compound; case; method; mean bond length from Hf to the ligand's phenolic O [Å]; average Hf–OH bond length [Å]; number of H-bonds donated to outer-shell waters; number of hydrogen bonds donated to the solute by outer-shell water molecules
Hf(C6H4O2)2(OH)2²⁻ ion in water solution; "octahedral, singlet, ligand bound by 4 phenolic O; ligand, in any protonation state: catecholate"; B3LYP-D4/C-PCM with 12 explicit outer waters; 2.149; 2.067; 1; 10